DFT results

When monoclinic Zr3S5Se [Cm] is calculated with rVV10, the formation enthalpy is -1.64 eV per atom.